ZrB2 (P6/mmm), migration of the silver interstitial by RPBE on r2SCAN geometries (remark: not checked against measurements; may not be converged with the cell's size; a lower path may be missing) → dissolution energy of Ag at the rate-limiting saddle point (reference: bulk silver) 13.34 eV